DFT results

* VTiO4(100) surface (space group I4_1md, tetragonal): r²SCAN+U adsorption energy of H -1.03 eV